Simulation summary

According to DD-PBE0, vacant O site in amorphous In–Ga–Zn oxide (In:Ga:Zn = 2:3:1) (realization no. 4 of the 174-atom cell) (remark: a learned potential made the glass; not checked against measurements) has a (+2/0) charge transition level below the conduction band minimum, between the most stable site of each charge state of 0.29 eV.
According to r²SCAN, an additional F atom in a-Ru$_{72}$B$_{28}$ (in the deepest energy well of each simulation box, averaged over boxes) (remark: a most stable site has a host atom moved to another place, and a lower one may have been missed; a learned potential made the glass) has a nearest-neighbour distance of F of 2.15 angstrom and a CN of F of 5.3.